DFT results

Task: estimate the HSEsol result for a neutral vacancy on the bromine sublattice (VBr) in a sheet of Br3 Y1 (simulation box of 32 atoms) (remark: doubtful: the cell's symmetry or starting geometry may have kept it from a lower structure).
Answer: IP 3.5 eV

Task: estimate the HSE06 result for the (001) surface of scheelite-type ScVO4 (I41/a) (5.3 Å film).
Answer: IP 9.0 eV

Task: estimate the PBEsol result for the (010) surface of AgGaO2 (Pna21) (10.6 Å film).
Answer: IP 6.4 eV

Q: What does mBEEF give for a (100)-oriented surface of Ag1 Cl3 Na2 (Immm) (7.9 Å thick film)?
A: The IP is 6.0 eV.

Q: What does HISS give for the (001) surface of CaSe2O5 (C2/c) (5.4 Å film)?
A: The IP is 7.8 eV.

Task: estimate the HSE12 result for a (112̄0)-oriented surface of Ca1 Cl6 Cs1 Sb1 (P312) (10.5 Å thick film).
Answer: IP 7.5 eV

Q: What does BEEF-vdW give for the (100) surface of Al5P2As3 (C2) (8.8 Å film)?
A: The IP is 5.2 eV.

Task: estimate the PBEsol result for a (010)-oriented surface of Al2 Cu1 I1 Se3 (Cm) (3.9 Å thick film).
Answer: IP 5.4 eV

Q: What does HSE06 give for a (010)-oriented surface of Ba2 O2 Ru1 Se2 (C2/m) (8.0 Å thick film)?
A: The IP is 3.7 eV.

Q: What does PBEsol give for a (100)-oriented surface of B1 Ba1 Cu1 Se3 (C2/m) (15.4 Å thick film) (remark: doubtful: the cells may differ in a second way, such as a distortion that only some of them made, so their differences needn't come from the stated change)?
A: The IP is 3.8 eV.

Q: What does r2SCAN give for a (010)-oriented surface of Bi1 Ca1 Na3 Sb2 Sr2 (Amm2) (7.0 Å thick film)?
A: The IP is 3.0 eV.

Q: What does PBEsol give for a (110)-oriented surface of Cd1 Fr1 I3 (C2/m) (17.4 Å thick film)?
A: The IP is 5.9 eV.

Task: estimate the HSE12s result for a (111)-oriented surface of Cl6 Pt1 Tl2 (Fm3̄m) (11.2 Å thick film).
Answer: IP 7.8 eV

Q: What does r2SCAN give for a (100)-oriented surface of Cu2 S1 Se2 Si1 (Cmc2₁) (11.4 Å thick film)?
A: The IP is 5.1 eV.

Q: What does PBEsol give for a (010)-oriented surface of Br3 Cs1 (Pnma) (13.1 Å thick film)?
A: The IP is 6.0 eV.

Task: estimate the PBEsol result for an atomically thin sheet of Br1 Cr1 Se1.
Answer: IP 5.7 eV

Q: What does HISS give for the (010) surface of InAlBSb3 (Imm2) (4.2 Å film) (remark: doubtful: this k-mesh is coarse for a metal)?
A: The IP is 5.0 eV.

Task: estimate the optB86b-vdW result for a (110)-oriented surface of Be1 Cd1 O2 (I4̄2d) (8.2 Å thick film).
Answer: IP 6.0 eV

Q: What does HSE12s give for a (112̄0)-oriented surface of Cs2 O6 Pd1 Te1 (P3̄m1) (6.4 Å thick film)?
A: The IP is 7.2 eV.

Q: What does vdW-DF3-opt2 give for a (100)-oriented film of Ge3 O8 Zn2 (thickness ≈ 10 Å, indices referred to the ordered cell)?
A: The IP is 6.9 eV.

Task: estimate the rMS-RPBEl result for a neutral vacancy on the astatine sublattice (VAt) (next to 1 Mg and 2 Sn) in a sheet of At4 Mg1 Sn1 (simulation box of 36 atoms).
Answer: IP 4.4 eV

Q: What does optPBE-vdW give for an atomically thin sheet of Ni1 O2 (P6₃mc) (3L)?
A: The IP is 8.3 eV.

Task: estimate the r2SCAN+D3(BJ) result for the (100) surface of RbLiZnO2 (I-4m2) (7.0 Å film).
Answer: IP 4.5 eV

Task: estimate the r2SCAN+rVV10 result for a sheet of α-ZrNCl (Pmmn) (3 layers).
Answer: IP 6.8 eV

Task: estimate the PBEsol result for a (001)-oriented surface of ordered InGa₀.₅Al₀.₅Se₃ (C2/c) (7.9 Å thick film).
Answer: IP 5.6 eV

Q: What does HSE06 give for a (100)-oriented surface of Ag2 Ge1 Mg1 Te4 (I4̄2m) (12.7 Å thick film)?
A: The IP is 6.0 eV.

Task: estimate the r2SCAN result for a (110)-oriented surface of In3 N1 P2 (Cmc2₁) (3.8 Å thick film).
Answer: IP 5.7 eV

Task: estimate the HSE06 result for a (010)-oriented surface of As4 Ca1 In2 Sr2 (C2/m) (8.5 Å thick film).
Answer: IP 3.8 eV

Q: What does r2SCAN+rVV10 give for a (010)-oriented surface of Al1 Nb1 O4 (C2/c) (10.1 Å thick film)?
A: The IP is 7.3 eV.

Q: What does PBEsol+D3 give for a (001)-oriented surface of Ga1 P1 (P4₂/mnm) (3.8 Å thick film)?
A: The IP is 5.8 eV.
In experiments on Ga1 P1 (F-43m), the ionisation energy is 5.83 eV (photothreshold).

Task: estimate the PBEsol result for a (010)-oriented surface of Br1 Na1 O2 S1 (P2₁/m) (5.5 Å thick film).
Answer: IP 6.4 eV

Task: estimate the HSE06@PBE result for the (11-20) surface of HgMgTe2 (R3m) (4.6 Å film).
Answer: IP 5.9 eV